Calculated properties

Task: estimate the DFT-PBEsol result for BaMgTe2 [Pnma].
Answer: mean high-frequency relative permittivity 6.542, average κL at room temperature 1.047 W/mK, average lattice thermal conductivity of the isotopically pure crystal at room temperature 1.062 W/mK and mean long-wavelength refractive index 2.558

Q: What does DFT (r2SCAN) give for Zr2AgCu [P4mm]?
A: The E_f is -0.1 eV/atom.

Q: What does DFT-PBEsol give for LaScPt2 [Amm2] (on the lattice of LaYPt2)?
A: The computed band-gap energy is 0.0 eV.

Task: estimate the SCAN+rVV10 result for Mg2BN2Br [C2/c].
Answer: E_f -1.4 eV/atom